Simulation summary

Q: What does GGA-PBE give for the (110) surface of FeAl (Pm-3m) (10.2 Å film)?
A: The net magnetic moment is 0.65 μB/atom.